With r2SCAN, we obtain for RuTa2Ti2 [I4/mmm, tetragonal] a volume of 16.4 Å³/atom.